reaction Ru(Me-amd)2(CO)2* → Ru(Me-amd)2(CO)* + CO* on Ru(0001) precovered with 1.3 Me-amd per nm², 1.59 nm² cell, Me-amd: N,N'-dimethylacetamidinate
functional: r²SCAN+rVV10//rev-vdW-DF2
remark: the same calculation in rev-vdW-DF2 missed its lab check on clean surfaces' barriers; the search may have missed a lower arrangement of the layer
reaction barrier measured from the adsorbed reactant: 0.25 eV
transition-state level on the energy profile, with the gas-phase reactant as zero: -4.72 eV

reaction MoO2(acac)2* → MoO(acac)2* + O* on Mo(321) precovered with 5.4 CH3 per nm², 1.67 nm² cell, acac: acetylacetonate
functional: RPBE//rev-vdW-DF2
remark: the layer rearranges into a higher form than its reference, and a lower one may exist; the barrier may be far too high, as the path may not begin at the reactant's lowest pose; the search may have missed a lower arrangement of the layer
reaction barrier measured from the adsorbed reactant: 0.90 eV

CH$_3$C(O)CHC(CH$_2$)O* dissociating to CH$_3$CCHC(CH$_2$)O* + O* on Al/Cu-terminated η2-CuAl(001) (b < c < a)
functional: rev-vdW-DF2
remark: this method missed its lab check
reaction barrier measured from the adsorbed reactant: 1.33 eV

the reaction SiHCl3* → SiHCl2* + Cl* on Ni/Si-terminated NiSi(111) precovered with 6.9 Cl per nm², 1.16 nm² cell
functional: RPBE//rev-vdW-DF2
remark: the layer rearranges into a higher form than its reference, and a lower one may exist; the reactant is unbound in this method, so this means little
reaction barrier measured from the adsorbed reactant: 2.84 eV

SiCl$_3$(ads) → SiCl$_2$(ads) + Cl(ads) over Si-precovered (14.4 per nm²) Ru/Si-terminated RuSi(110) of the CsCl type, lateral cell area: 0.97 nm²
functional: rev-vdW-DF2
remark: this method missed its lab check on clean surfaces' barriers
reaction barrier measured from the adsorbed reactant: 0.59 eV

the reaction SiH3CH3* → CH3* + SiH3* on Si-terminated NbSi2(10-12) precovered with 9.1 Cl per nm², 1.53 nm² cell
functional: r²SCAN+rVV10//rev-vdW-DF2
remark: the same calculation in rev-vdW-DF2 missed its lab check on clean surfaces' barriers; the surface itself rearranges; an adsorbed state may be short-lived; the layer has a lower arrangement that the search missed; the layer rearranges into a lower form than its reference; the search may have missed a lower arrangement of the layer; may include a further rebuilding of the surface; only an estimate, as no saddle converged
reaction barrier measured from the adsorbed reactant: 1.40 eV

reaction Al(N(CH3)2)Cl2* → AlCl2* + N(CH3)2* on Al/Cu-terminated θ-CuAl2(101)
functional: RPBE//rev-vdW-DF2
reaction barrier measured from the adsorbed reactant: 0.54 eV
transition-state level on the energy profile, with the gas-phase reactant as zero: -0.40 eV

reaction Al(C2H5)(Cp)* → Al(C2H5)* + (Cp)* on Al-terminated Ni2Al3(10-11)
functional: rev-vdW-DF2
remark: this method missed its lab check; an adsorbate's ring lies on the surface, and has nearly left its metal; the saddle has no imaginary mode on a rigid slab
reaction barrier measured from the adsorbed reactant: 0.01 eV

reaction Mo(N(CH3)2)4* → Mo(CH3NCH2)(N(CH3)2)3* + H* on Si-terminated tetragonal MoSi2(112) precovered with 19.4 Mo per nm², lateral cell area: 1.65 nm²
functional: rev-vdW-DF2
remark: this method missed its lab check on clean surfaces' barriers
reaction barrier measured from the adsorbed reactant: 0.27 eV
transition-state level on the energy profile, with the gas-phase reactant as zero: -4.86 eV

reaction AlH(Me-amd)* → AlH* + Me-amd* on Al-terminated NiAl(100), Me-amd: N,N'-dimethylacetamidinate
functional: rev-vdW-DF2
remark: this method missed its lab check
reaction barrier measured from the adsorbed reactant: 0.66 eV

reaction Ru(CH$_3$CH(CH$_2$)CH$_3$)Cl(CO)$_3$* → Ru(CH$_3$C(CH$_2$)CH$_3$)Cl(CO)$_3$* + H* on Al/Ru-terminated RuAl(110)
functional: optB88-vdW//rev-vdW-DF2
remark: the same calculation in rev-vdW-DF2 missed its lab check; a ligand is bound by another atom than usual
reaction barrier measured from the adsorbed reactant: 1.22 eV

SiH$_3$N(CH$_3$)$_2$* dissociation to SiH$_2$N(CH$_3$)$_2$* and H* on the Co/Si-terminated CoSi(100) surface at a preadsorbed N(CH$_3$)$_2$ coverage of 3.4 nm⁻², lateral cell area: 1.17 nm²
functional: RPBE//rev-vdW-DF2
remark: the layer rearranges into a higher form than its reference, and a lower one may exist; it may split as it lands; the reactant is unbound in this method, so this means little
reaction barrier measured from the adsorbed reactant: 0.09 eV

reaction AlH3(N(CH3)3)* → AlH2(N(CH3)3)* + H* on Ir(111) precovered with 3.1 acac per nm², 1.61 nm² cell, acac: acetylacetonate
functional: RPBE//rev-vdW-DF2
remark: a bond is so stretched that an adsorbate may be little more than its pieces; the layer rearranges into a higher form than its reference, and a lower one may exist; an adsorbed state may be short-lived; it may split as it lands; the layer has a lower arrangement that the search missed; the search may have missed a lower arrangement of the layer
reaction barrier measured from the adsorbed reactant: 0.24 eV

decomposition of surface-bound CF into carbon and F adatoms on Pt(111)
functional: r²SCAN+rVV10//rev-vdW-DF2
remark: the same calculation in rev-vdW-DF2 missed its lab check
reaction barrier measured from the adsorbed reactant: 1.78 eV

elementary step SiH$_3$N(CH$_3$)$_2$(ads) → SiH$_2$N(CH$_3$)$_2$(ads) + H(ads) on CO-precovered (5.7 nm⁻²) δ-Ni$_2$Si(100) with Ni termination, indexed in the b < a < c setting, lateral cell area: 1.05 nm²
functional: RPBE//rev-vdW-DF2
remark: the layer rearranges into a higher form than its reference, and a lower one may exist; an adsorbed state may be short-lived; it may split as it lands
reaction barrier measured from the adsorbed reactant: 0.04 eV

the reaction Mo(CH3C(CH2)(CH3)N)((CH3)3CN)* → Mo((CH3)3CN)* + CH3C(CH2)(CH3)N* on Si-terminated Mo5Si3(110)
functional: optB88-vdW//rev-vdW-DF2
remark: the same calculation in rev-vdW-DF2 missed its lab check
reaction barrier measured from the adsorbed reactant: 1.14 eV